First-principles data

Calculations on Ba2TaO4 in I4/mmm with HSE12s yield a computed VBM–CBM gap of 0.00 eV.
Calculations on RuNi4Al5 in P4/mmm with SevenNet-l3i5 (machine-learned potential) yield a lowest zone-center optical phonon frequency (negative if imaginary) of 65.03 cm-1.
With EAM (force field), we obtain for Co5AgCu in I4mm a G_VRH of 49.97 GPa, a Young's modulus (Voigt–Reuss–Hill average) of 134.6 GPa, an elastic stiffness c11 of 224.4 GPa, an elastic stiffness c12 of 80.33 GPa, an elastic stiffness c13 of 134.0 GPa and an elastic stiffness c33 of 168.5 GPa.
Calculations on FrRb2SbTe4 in I-42m with DFT (r2SCAN) yield a formation enthalpy of -0.82 eV per atom.